Computed values

1. gallium nitride, Sb diffusing interstitially, q = -1: HSE (remark: In r2SCAN a form with the displaced host atom further from the guest, or the host further rearranged, lies up to 0.3 eV below the lowest compact form; this method missed its lab check) hopping barrier within the (0 0 1) plane 2.31 eV
2. NaVSi₂O₆(1 0 0) slab (space group #15), outermost layer half a plane of NaV, subsurface O, from the bulk band edges: HSE electron affinity 1.0 eV